Simulation summary

[r2SCAN] Mn5 Ni1 Rh4 (space group P3m1): formation energy = -0.04 eV/atom
[LDA] Ir1 Sc1 Si2 Ti1 (space group C2/m) (remark: doubtful: it includes the strain energy of another functional's geometry): formation energy = -0.94 eV/atom
[PET-MAD-S 1.6 (machine-learned potential)] S1 Te1 Y2 (space group R-3m): formation energy = -1.93 eV/atom
[AM05] As1 Ru1 Se1 (space group P2₁) (remark: doubtful: it includes the strain energy of another functional's geometry): formation energy = -0.44 eV/atom
[BEEF-vdW] Pb2CdSnS4 (space group R-3m): formation energy = -0.57 eV/atom
[PET-OMAD-S (machine-learned potential)] Ge1 Pt6 Si2 (space group Cmmm): formation energy = -0.63 eV/atom
[PBEsol] Ba1 Ca1 In1 O6 Ru1 (space group F-43m) (remark: not the ground state): formation energy = -1.92 eV/atom
[r2SCAN+D4] C2Cl4N3Bi (space group Cmcm) (remark: doubtful: it includes the strain energy of another functional's geometry): formation energy = 0.01 eV/atom
[MS-PBEl] Al2 Cu1 Ni3 (space group P3m1) (remark: doubtful: it includes the strain energy of another functional's geometry): formation energy = -0.17 eV/atom
[PET-OMAD-S (machine-learned potential)] As1 Hf1 Ti1 (space group P-62m): formation energy = -0.94 eV/atom
[r2SCAN] Au3 Ge1 (space group I4/mmm): formation energy = 0.13 eV/atom
[SevenNet-0 (machine-learned potential)] Ag1 Cu6 Pt1 (space group P4/mmm): formation energy = -0.02 eV/atom